{"formula": "TaHfSi₂P₂", "sg": "No. 99", "xc": "BEEF-vdW", "ΔHf [eV atom⁻¹]": -0.68}